HISS gives a-HfO$_{2}$/a-In$_{2}$O$_{3}$ interface with a nearby oxygen vacancy (4.1 Å deep in the a-HfO$_{2}$ layer measured from interface 1, bonded to 4 Hf) (remark: one site in one model; shallow levels aren't counted; the defect moves or rebonds away from this site; a lower structure may be missing) a stable charge across the gap of amorphous In2O3 of 2 e.